Computed values

At the DFT-r2SCAN level, Al2SiSe [I-42d, no. 122] shows a calculated E_g of 1.46 eV.
According to AM05, the (010) surface of BaScCuSe3 [P21/m] (6.0 Å film) has a calculated E_g of 0.92 eV.
At the DFT-HSE06 level, a (010)-oriented Ag2AsS3 surface [Imm2, no. 44] (11.4 Å thick film) shows a calculated E_g of 0.00 eV.
According to DFT-HSE06, SnCaBaP2 [Cmc2_1, no. 36] has a calculated E_g of 1.17 eV.
According to HSE12+SOC, a (100)-oriented In3Zr2Sc surface [Cmmm, no. 65] (6.6 Å thick film) has a calculated E_g of 0.00 eV.
According to DFT-HSE06, a (110)-oriented Mo4W5 surface [I4/mmm, no. 139] (13.3 Å thick film) has a calculated E_g of 0.00 eV.
At the DFT-r2SCAN level, CuSrAsF [P4/nmm, no. 129] shows a calculated E_g of 0.00 eV.
According to TASK, RhTeBr [C2/m] has a calculated E_g of 1.06 eV.
At the DFT-HSE06 level, Hf4Ti4NiPd3 [Pm] shows a calculated E_g of 0.00 eV.
According to HSE06+D3(BJ), a free-standing 2D crystal of ReMoS3Se [Cm, no. 8] (3-layer stack) has a calculated E_g of 0.00 eV.
At the DFT-r2SCAN level, the (100) surface of ScRhAu2 [I-4m2] (4.0 Å film) shows a calculated E_g of 0.00 eV.
At the BEEF-vdW level, the (100) surface of Mo3IrPt2 [P2/m] (9.7 Å film) shows a calculated E_g of 0.00 eV.
At the DFT (LDA) level, a (001)-oriented Sn2In surface [I4/mmm, no. 139] (7.4 Å thick film) shows a calculated E_g of 0.00 eV.
At the HSEsol level, a (100)-oriented Na2CsH3 surface [Immm, no. 71] (8.2 Å thick film) shows a calculated E_g of 3.75 eV.
According to rev-vdW-DF2, As3Se4 [C2/m, no. 12] has a calculated E_g of 0.00 eV.
According to DFT-HSE06, GaTi3N [P4/mbm, no. 127] has a calculated E_g of 0.00 eV.
At the DFT (LDA) level, NbScSi [P4/nmm, no. 129] shows a calculated E_g of 0.00 eV.
At the DFT-r2SCAN level, the (110) surface of W2MoGe3Si3 [I4mm] (9.2 Å film) shows a calculated E_g of 0.00 eV.
According to DFT-HSE06, a (100)-oriented Ni4Pt4Co surface [I4/mmm, no. 139] (4.0 Å thick film) has a calculated E_g of 0.00 eV.
At the HISS+SOC level, a (100)-oriented MgBa2B2S6 surface [C2/m, no. 12] (14.9 Å thick film) shows a calculated E_g of 3.03 eV.
According to DFT-HSE06, BaS [P6_3/mmc, no. 194] has a calculated E_g of 2.85 eV. In the lab, BaS (Fm-3m) shows a band gap of 4.0 eV.
According to DFT-HSE06, a (10-10)-oriented Al3RhSc3Si2 surface [P-62m, no. 189] (5.7 Å thick film) has a calculated E_g of 0.00 eV.
According to optB88-vdW, Hf5Rh4Cu [P4/mmm] has a calculated E_g of 0.00 eV.
At the DFT-HSE06 level, a (010)-oriented Bi2S2Se surface [Immm, no. 71] (13.8 Å thick film) shows a calculated E_g of 1.53 eV.
According to DFT-HSE06, a (11-20)-oriented MgB surface [R-3m, no. 166] (6.2 Å thick film) has a calculated E_g of 0.00 eV.
At the DFT-PBEsol level, Mn2PtPd [Pmmm] (remark: not the ground state) shows a calculated E_g of 0.00 eV.
At the DFT-r2SCAN level, the (100) surface of BaAg2In2 [P4/nmm] (7.2 Å film) shows a calculated E_g of 0.00 eV.
According to r²SCAN+D3(BJ), ZrTiS4 [C2/c, no. 15] has a calculated E_g of 0.62 eV.
According to AM05, Pd2Ge2SeS [P2_1, no. 4] has a calculated E_g of 0.00 eV.
According to DFT-HSE06, a (11-20)-oriented KClF6 surface [R-3, no. 148] (3.7 Å thick film) (remark: doubtful) has a calculated E_g of 4.34 eV.
According to DFT (LDA), a (100)-oriented NiLaGe3 surface [I4mm, no. 107] (8.7 Å thick film) has a calculated E_g of 0.00 eV.
At the DFT-HSE06 level, a (101)-oriented Ru4MoTi5 surface [P4/mmm, no. 123] (12.0 Å thick film) shows a calculated E_g of 0.00 eV.